Calculated properties

cubic Bi1 Dy1 Pt1 (space group #216), C interstitial
functional: revTPSS
remark: 4f moments left out
binding energy of a single interstitial C atom: -3.64 eV
change in cell volume induced by one extra carbon atom: 7.2 Å3
Δμ_tot of the cell upon incorporation of a single C atom: 0.00 μB

rhombohedral Co2 Pd3 (space group #166), C interstitial
functional: r2SCAN
binding energy of a single interstitial C atom: -0.36 eV
change in cell volume induced by one extra carbon atom: 6.7 Å3
Δμ_tot of the cell upon incorporation of a single C atom: -1.07 μB

TaPd6Ag (space group P4/mmm), interstitial C
functional: r2SCAN
binding energy of a single interstitial C atom: -0.89 eV
change in cell volume induced by one extra carbon atom: 8.6 Å3
Δμ_tot of the cell upon incorporation of a single C atom: 0.00 μB

ZrTa2C (space group Cmmm), interstitial C
functional: r2SCAN
binding energy of a single interstitial C atom: 1.06 eV
change in cell volume induced by one extra carbon atom: 6.8 Å3
Δμ_tot of the cell upon incorporation of a single C atom: 0.00 μB

cubic Cd4 Se3 Te1 (space group #215), C interstitial
functional: r²SCAN+rVV10
binding energy of a single interstitial C atom: -4.98 eV
change in cell volume induced by one extra carbon atom: 15.5 Å3
Δμ_tot of the cell upon incorporation of a single C atom: 2 μB

monoclinic Cu8 Ge3 (space group #12), C interstitial
functional: r2SCAN
binding energy of a single interstitial C atom: -2.87 eV
change in cell volume induced by one extra carbon atom: 11.0 Å3
Δμ_tot of the cell upon incorporation of a single C atom: 0.00 μB

tetragonal Be1 Ge2 N4 Zn1 (space group #82), C interstitial
functional: r2SCAN
remark: with the framework broken
binding energy of a single interstitial C atom: -5.06 eV

orthorhombic Ir2 Ni1 (space group #71), C interstitial
functional: r2SCAN
binding energy of a single interstitial C atom: -2.01 eV
change in cell volume induced by one extra carbon atom: 8.4 Å3
Δμ_tot of the cell upon incorporation of a single C atom: 0.00 μB

cubic In1 N1 (space group #216), C interstitial
functional: r2SCAN
binding energy of a single interstitial C atom: -3.62 eV
change in cell volume induced by one extra carbon atom: 20.1 Å3
Δμ_tot of the cell upon incorporation of a single C atom: 0.99 μB

orthorhombic Ga3 Sc2 Zn3 (space group #47), C interstitial
functional: r2SCAN
binding energy of a single interstitial C atom: -1.30 eV
change in cell volume induced by one extra carbon atom: 9.6 Å3
Δμ_tot of the cell upon incorporation of a single C atom: 0.00 μB

orthorhombic Ca1 Ni1 O9 P2 V1 (space group #62), C interstitial
functional: r²SCAN+U
binding energy of a single interstitial C atom: -4.58 eV
change in cell volume induced by one extra carbon atom: 16.0 Å3
Δμ_tot of the cell upon incorporation of a single C atom: 0.00 μB

BaCu10P4 (space group C2/m), interstitial C
functional: r2SCAN
binding energy of a single interstitial C atom: -2.52 eV
change in cell volume induced by one extra carbon atom: 14.6 Å3
Δμ_tot of the cell upon incorporation of a single C atom: 0.00 μB

orthorhombic Al4 La1 Ni2 Zn1 (space group #71), C interstitial
functional: r2SCAN
binding energy of a single interstitial C atom: -1.89 eV
change in cell volume induced by one extra carbon atom: 8.0 Å3
Δμ_tot of the cell upon incorporation of a single C atom: 0.00 μB

monoclinic C4 O3 Zr8 (space group #12), interstitial C
functional: r2SCAN
remark: with one O atom pushed out of its site, with the framework broken
binding energy of a single interstitial C atom: 2.20 eV

rhombohedral B6 Ba1 Ni12 (space group #166), C interstitial
functional: r2SCAN
binding energy of a single interstitial C atom: -1.96 eV
change in cell volume induced by one extra carbon atom: 7.4 Å3
Δμ_tot of the cell upon incorporation of a single C atom: 0.00 μB

cubic Al1 C4 Ti3 (space group #221), interstitial C
functional: r2SCAN
binding energy of a single interstitial C atom: 0.58 eV
change in cell volume induced by one extra carbon atom: 6.2 Å3
Δμ_tot of the cell upon incorporation of a single C atom: 0.00 μB

orthorhombic Cs1 S4 Si1 Sm1 (space group #19), C interstitial
functional: r²SCAN+rVV10
remark: with the framework broken
binding energy of a single interstitial C atom: -3.68 eV

triclinic Ni7 Pd1 Si8 (space group #2), C interstitial
functional: r2SCAN
binding energy of a single interstitial C atom: -2.82 eV
change in cell volume induced by one extra carbon atom: 8.7 Å3
Δμ_tot of the cell upon incorporation of a single C atom: 0.00 μB

C15 SrPt₂, C interstitial
functional: r2SCAN
binding energy of a single interstitial C atom: -0.99 eV
change in cell volume induced by one extra carbon atom: 22.1 Å3
Δμ_tot of the cell upon incorporation of a single C atom: 0.00 μB

cubic Al2 N1 Ta3 (space group #213), C interstitial
functional: r2SCAN
remark: with the framework broken
binding energy of a single interstitial C atom: -2.69 eV